Formula & Symmetry & Case & Functional & Remark & Result \\
\hline
ZrMoN2 & P-3m1 & - & r2SCAN & doubtful: it includes the strain energy of another functional's geometry & formation energy from the elements -0.97 eV per atom \\
Ga$_{3}$P$_{2}$Sb & P2/m, monoclinic & - & MACE-MPA-0 (machine-learned potential) & - & volume 19.1 Å3/atom \\
Hf3TiO8 & P-4m2 & - & MACE-MPA-0 (machine-learned potential) & - & volume 11.0 Å3/atom \\
MoCo$_{2}$ & Fd-3m, cubic & - & SevenNet-0 (machine-learned potential) & - & volume 12.2 Å3/atom \\
TiSiC2 & R3m & -2% uniaxial strain along [0001] & PET-OMat-S (machine-learned potential) & - & volume 11.8 Å3/atom \\
SnGe & P6$_{3}$mc, hexagonal & - & SevenNet-l3i5 (machine-learned potential) & - & Voigt–Reuss–Hill shear modulus 16.59 GPa; Young's modulus (Voigt–Reuss–Hill average) 45.27 GPa; C$_{11}$ 74.71 GPa; C$_{12}$ 42.44 GPa; C$_{13}$ 45.45 GPa; C$_{33}$ 88.79 GPa \\
MnFe$_{4}$Co$_{2}$ & Fmm2, orthorhombic & -0.8% biaxial strain in the (001) plane & PBE & - & volume 11.3 Å3/atom \\
MnFeCo & I4mm & - & PBE & doubtful & net magnetization 0.46 μ_B/atom \\